Computed values

When half-Heusler TiIrAs is calculated with MACE-MPA-0 (machine-learned potential), the speed of sound (longitudinal, polycrystalline) is 5.059 km s⁻¹, the transverse sound velocity v_t of the polycrystalline aggregate is 2.081 km s⁻¹ and the Debye temperature from elastic constants is 269.2 K. We ran DFT (r2SCAN) on the (11-20) facet of scandium zirconium nitride (Sc2ZrN2) [R-3m] (8.0-Å-thick slab) and found that its work function is 3.08 eV. When the neutral N vacancy (V_N) in ordered Ta0.5Nb0.5N [P-3m1] (36-atom supercell, referenced to the pure elements) is calculated with DFT (PBEsol), the formation energy is 4.00 eV. We ran DFT (r2SCAN) on neutral antisite Bi on the Ca sublattice (Bi_Ca) (9-fold site) in Ca5Si2Bi [Fmmm] (32-atom supercell, referenced to the pure elements) and found that its formation energy is 1.15 eV. We ran DFT (r2SCAN) on the (110) facet of Mg-Zr-Rh compound MgZr2Rh [P4mm] (6.8-Å-thick slab) and found that its surface energy γ is 1.67 J/m2. We ran PBEsol+D3(BJ) on the neutral Sn vacancy (V_Sn) (6-fold site) in ordered K0.5Na0.5SnCl3 [R3] (40-atom supercell, referenced to the pure elements) (remark: doubtful: it includes the strain energy of another functional's geometry) and found that its formation energy is 2.37 eV. When neutral antisite Sc on the Au sublattice (Sc_Au) in Sc-Pd-Au compound Sc5Pd2Au [I4/mcm] (32-atom supercell, referenced to the pure elements) is calculated with PET-OMat-S (machine-learned potential), the formation energy is 2.23 eV. When the (110) facet of rutile-type molybdenum(IV) oxide (3.5-Å-thick slab) is calculated with SCAN+rVV10, the density of electronic states g(E) within roughly 0.2 eV on either side of the Fermi level is 0.753 states/eV per atom. We ran PET-MAD-S 1.6 (machine-learned potential) on a neutral N vacancy (site 2 of 4) in Nb3V2CN4 [P3m1] (40-atom cell, from the pure elements) and found that its formation energy is 3.59 eV. When GaPOS3 [P1] is calculated with MACE-MPA-0 (machine-learned potential), the bulk modulus K is 20 GPa. We ran DFT (LDA) on ZrMo2O8 [P-3m1] and found that its calculated width of the largest electronic gap close to E_F is 3.010 eV and its calculated ε(lowest unoccupied) − ε(highest occupied) is 3.010 eV. We ran DFT (r2SCAN) on the (001) facet of KAsF6 (potassium hexafluoroarsenate(V)) [C2/m] (16.8-Å-thick slab) and found that its ionization potential (IP) is 10.18 eV.